Formula  System  Theory  Remark  Energy difference between the two domains (absolute value) [eV]
La substituting for Hf at the 180° domain wall on (010) in ferroelectric orthorhombic (Pca2_1) HfO2  with the tetragonal pattern kept and the polar layers in register, at -1% biaxial strain across the polar axis, charge -1, defect at (0, 0, 0) of the non-polar parent's cell, one defect per 53 Å² of wall  LDA on r2SCAN+rVV10 geometries  not checked against measurements; uncorrected for its images' field, which can attract the wall  0.001
Zr substituting for Hf at the 180° domain wall on (100) in ferroelectric orthorhombic (Pca2_1) Hf0.5Zr0.5O2  tetragonal pattern unchanged across the wall, polar layers unshifted, cations ordered in alternating planes ⊥ c, charge q = 0, defect position (0, 0, 0) in nonpolar parent-cell coordinates, wall area 51 Å²/defect  HSE06 on r2SCAN+rVV10 geometries  not checked against measurements  0.003
Ce substituting for Hf at the 180° domain wall on (100) in ferroelectric orthorhombic (Pca2_1) Hf0.5Zr0.5O2  with the tetragonal pattern reversed and the polar layers in register, cations ordered in planes that alternate along c, charge 0, defect at (0, 0, 0) of the non-polar parent's cell, one defect per 51 Å² of wall  r2SCAN+rVV10  not checked against measurements  0.000
Gd substituting for Hf at the 180° domain wall on (100) in ferroelectric orthorhombic (Pca2_1) Hf0.5Zr0.5O2  tetragonal pattern unchanged across the wall, polar layers unshifted, cations ordered in alternating planes ⊥ c, charge q = -1, defect position (0, 0, 0) in nonpolar parent-cell coordinates, wall area 51 Å²/defect  LDA on r2SCAN+rVV10 geometries  not checked against measurements; the two domains differ here, though by symmetry they shouldn't; uncorrected for its images' field, which can attract the wall  0.029
paired Al_Zr and V_O at the 180° DW on (100) in o-ZrO2 (Pca2_1)  with the tetragonal pattern reversed and the polar layers in register, charge +1, defect at (0, 0, 0) and (0.25, -0.25, 0.25) of the non-polar parent's cell, 3-fold O site, one defect per 51 Å² of wall  r2SCAN on r2SCAN+rVV10 geometries  not checked against measurements; the defect changes its form as the wall passes; uncorrected for its images' field, which can attract the wall  0.008
paired Y_Hf and V_O at the 180° DW on (100) in o-HfO2 (Pca2_1)  with the tetragonal pattern reversed and the polar layers in register, charge +1, defect at (0, 0, 0) and (0.25, -0.25, 0.25) of the non-polar parent's cell, 3-fold O site, one defect per 51 Å² of wall  r2SCAN on r2SCAN+rVV10 geometries  not checked against measurements; the defect changes its form as the wall passes; uncorrected for its images' field, which can attract the wall  0.015
Al in place of Hf paired with a vacancy of O at the 180° domain wall on (010) in polar orthorhombic (Pca21) Hf0.5Zr0.5O2  with the tetragonal pattern kept and the polar layers in register, cations ordered in planes that alternate along c, charge +1, defect at (0, 0, 0) and (0.25, -0.25, -0.25) of the non-polar parent's cell, 3-fold O site, one defect per 53 Å² of wall  LDA on r2SCAN+rVV10 geometries  not checked against measurements; uncorrected for its images' field, which can attract the wall  0.075
H substituting for O at the 180° domain wall on (100) in ferroelectric orthorhombic (Pca2_1) Hf0.5Zr0.5O2  with the tetragonal pattern reversed and the polar layers in register, cations ordered in planes that alternate along c, charge +1, defect at (0.25, 0.75, 0.25) of the non-polar parent's cell, 3-fold O site, one defect per 51 Å² of wall  LDA on r2SCAN+rVV10 geometries  not checked against measurements; the two domains differ here, though by symmetry they shouldn't; uncorrected for its images' field, which can attract the wall  0.071
paired Y_Hf and V_O at the 180° DW on (110) in o-Hf0.5Zr0.5O2 (Pca2_1)  tetragonal pattern of opposite sign on the two sides, aligned polar layers, cation types alternating layer by layer along c, two-site defect carrying charge +1 at (0, 0, 0) and (0.25, -0.25, -0.25) in the high-symmetry nonpolar cell, 3-coordinate O position, 1 defect per 74 Å² of DW  HSE06 on r2SCAN+rVV10 geometries  not checked against measurements; the defect changes its form as the wall passes; uncorrected for its images' field, which can attract the wall  0.114
O vacancy at the 180° domain wall on (100) in polar orthorhombic (Pca2₁) HfO2  with the tetragonal pattern reversed and the polar layers in register, charge +2, defect at (0.25, 0.25, 0.25) of the non-polar parent's cell, 4-fold O site, one defect per 51 Å² of wall  r2SCAN on r2SCAN+rVV10 geometries  not checked against measurements; uncorrected for its images' field, which can attract the wall  0.006
N substituting for O at the 180° domain wall on (010) in ferroelectric orthorhombic (Pca2_1) HfO2  same tetragonal distortion in both domains, no polar-layer offset, q = -1, defect at nonpolar parent coordinates (0.25, 0.75, 0.25), 3-coordinate O site, 53 Å² of DW per defect  PBEsol on r2SCAN+rVV10 geometries  not checked against measurements; uncorrected for its images' field, which can attract the wall  0.000
paired Sr_Hf and V_O at the 180° DW on (010) in o-Hf0.5Zr0.5O2 (Pca2_1)  tetragonal pattern preserved, polar layers aligned, layered cation ordering along c, charge state 0, defect at (0, 0, 0) and (0.25, -0.25, 0.25) in the nonpolar parent cell, 3-fold coordinated O site, one defect per 53 Å² of wall area  HSE06 on r2SCAN+rVV10 geometries  not checked against measurements; the defect partly reverses its neighbours; the defect changes its form as the wall passes  0.957
La in place of Zr paired with a vacancy of O at the 180° domain wall on (100) in polar orthorhombic (Pca21) ZrO2  with the tetragonal pattern kept and the polar layers in register, charge +1, defect at (0, 0, 0) and (0.25, -0.25, 0.25) of the non-polar parent's cell, 3-fold O site, one defect per 51 Å² of wall  LDA on r2SCAN+rVV10 geometries  not checked against measurements; the defect changes its form as the wall passes; the defect's form is only metastable; uncorrected for its images' field, which can attract the wall  0.483
paired La_Hf and V_O at the 180° DW on (110) in o-Hf0.5Zr0.5O2 (Pca2_1)  tetragonal pattern of opposite sign on the two sides, aligned polar layers, cation types alternating layer by layer along c, two-site defect carrying charge +1 at (0, 0, 0) and (0.25, -0.25, 0.25) in the high-symmetry nonpolar cell, 3-coordinate O position, 1 defect per 74 Å² of DW  r2SCAN on r2SCAN+rVV10 geometries  not checked against measurements; the defect changes its form as the wall passes; uncorrected for its images' field, which can attract the wall  0.001
Si in place of Hf at the 180° domain wall on (010) in polar orthorhombic (Pca21) HfO2  with the tetragonal pattern kept and the polar layers in register, charge 0, defect at (0, 0, 0) of the non-polar parent's cell, one defect per 53 Å² of wall  HSE06 on r2SCAN+rVV10 geometries  not checked against measurements  0.000
Si substituting for Hf at the 180° domain wall on (010) in ferroelectric orthorhombic (Pca2_1) Hf0.5Zr0.5O2  with the tetragonal pattern kept and the polar layers in register, cations ordered in planes that alternate along c, at -2% biaxial strain across the polar axis, charge 0, defect at (0, 0, 0) of the non-polar parent's cell, one defect per 53 Å² of wall  HSE06 on r2SCAN+rVV10 geometries  not checked against measurements  0.005
Sr in place of Al at the 180° domain wall on (10-10) in wurtzite AlN  the zigzag inversion boundary IDB*, charge -1, one defect per 93 Å² of wall  PBEsol on r2SCAN+rVV10 geometries  not checked against measurements; uncorrected for its images' field, which can attract the wall  0.000
W in place of Hf at the 180° domain wall on (010) in polar orthorhombic (Pca21) Hf0.5Zr0.5O2  with the tetragonal pattern kept and the polar layers in register, cations ordered in planes that alternate along c, charge +2, defect at (0, 0, 0) of the non-polar parent's cell, one defect per 53 Å² of wall  r2SCAN+rVV10  not checked against measurements; uncorrected for its images' field, which can attract the wall  0.000
Al in place of Hf paired with a vacancy of O at the 180° domain wall on (010) in polar orthorhombic (Pca21) HfO2  with the tetragonal pattern reversed and the polar layers in register, which is locally Pbca, charge +1, defect at (0, 0, 0) and (-0.25, -0.25, -0.25) of the non-polar parent's cell, 3-fold O site, one defect per 53 Å² of wall  LDA on r2SCAN+rVV10 geometries  not checked against measurements; the defect partly reverses its neighbours; the defect changes its form as the wall passes; uncorrected for its images' field, which can attract the wall  0.166
proton bound to O at the head-to-tail 90° domain wall on (011) in polar orthorhombic (Pca21) HfO2  a twin that exchanges b and c, by the operation (a,c,b), charge +1, defect at (0.25, 0.75, 0.75) of the non-polar parent's cell, 3-fold O site, one defect per 74 Å² of wall  HSE06 on r2SCAN+rVV10 geometries  not checked against measurements; the periodic cell distorts the wall's potential step; uncorrected for its images' field, which can attract the wall  0.004
N substituting for O at the 180° domain wall on (010) in ferroelectric orthorhombic (Pca2_1) Hf0.5Zr0.5O2  wall retaining the tetragonal pattern and polar-layer alignment, layer-by-layer cation order along [001], q = -1, defect at reduced coordinates (0.25, 0.75, 0.25) of the nonpolar parent structure, 3-fold oxygen site, 53 Å² of wall per defect  r2SCAN on r2SCAN+rVV10 geometries  not checked against measurements; uncorrected for its images' field, which can attract the wall  0.027
La_Al at the 180° domain wall parallel to (10-10) in hexagonal wurtzite AlN  zigzag inversion domain boundary (IDB*), charge state q = 0, one defect per 93 Å² of wall  r2SCAN+rVV10  not checked against measurements  0.000
Gd_Al at the 180° domain wall parallel to (21-30) in hexagonal wurtzite AlN  IDB* structure, kink-kink separation 2.5 cells, kink-mediated wall motion using the existing kinks, defect charge state q = 0, areal density 1/(82 Å²) on the wall  PBEsol on r2SCAN+rVV10 geometries  not checked against measurements  0.000
Sc in place of Zr at the 180° domain wall on (010) in polar orthorhombic (Pca21) ZrO2  with the tetragonal pattern kept and the polar layers in register, charge -1, defect at (0, 0, 0) of the non-polar parent's cell, one defect per 54 Å² of wall  LDA on r2SCAN+rVV10 geometries  not checked against measurements; uncorrected for its images' field, which can attract the wall  0.000